Crystal & System & Theory & Remark & Fermi-referenced Ir 4f7/2 XPS binding energy calibrated to a single measured peak [eV] & XPS chemical shift of Ir 4f7/2 from the substrate component [eV] \\
\hline
p(2×2)-O/Ir(111) (0.25 ML, fcc hollow) & surface Ir atom (bonded to 9 Ir, and to S of the adsorbate; 1.1 Å below the adsorbate-free surface's top heavy atom) beside intact adsorbed BuSH, coverage 0.98 per nm² & PBEsol ΔSCF on r2SCAN+rVV10 geometries & its lab check passed, but had no case like this & 60.50 & -0.31 \\